| formula | symmetry | functional | result | experiment |
|---|---|---|---|---|
| BeBaGeO4 | Cm | r2SCAN | electronic permittivity 3.00; lowest optical vibration at Γ -24 cm⁻¹; highest vibration at Γ, with the longitudinal shift 927 cm⁻¹ | - |
| tin(II) iodide (SnI2) | Pnma | r2SCAN | electronic permittivity 6.66 | - |
| Rb2GeCl2F4 | I4/mmm | r2SCAN | electronic permittivity 2.28; lowest optical vibration at Γ -40 cm⁻¹; highest vibration at Γ, with the longitudinal shift 617 cm⁻¹ | - |
| lead fluoride (PbF2) | P63mc | r2SCAN | electronic permittivity 3.32; lowest optical vibration at Γ 43 cm⁻¹; highest vibration at Γ, with the longitudinal shift 346 cm⁻¹; mean frequency of the polar vibrations 106 cm⁻¹ | PbF2 (fluorite, Fm-3m): electronic permittivity = 2.9 (approximate value) |
| W2LuLaN6 | Pc | r2SCAN | electronic permittivity 11.69 | - |
| scandium(III) selenide (Sc2Se3) | P-31m | r2SCAN | electronic permittivity 8.93; lowest optical vibration 85 cm⁻¹; highest vibration at Γ, with the longitudinal shift 347 cm⁻¹; largest principal refractive index 2.99; largest principal Born charge of Sc 7.36 e | - |
| Nb2BiTbO8 | P2 | r2SCAN | electronic permittivity 5.44; lowest optical vibration at Γ 86 cm⁻¹; highest vibration at Γ, with the longitudinal shift 811 cm⁻¹; mean frequency of the polar vibrations 130 cm⁻¹ | - |
| sodium magnesium phosphate (NaMgPO4) | I-4 | r2SCAN | electronic permittivity 2.23 | - |